| Formula | Space group | System | Method | Ionization energy [eV] |
|---|---|---|---|---|
| CaCdHf2O6 | R-3 | (0001) surface | DFT-r2SCAN | 6.08 |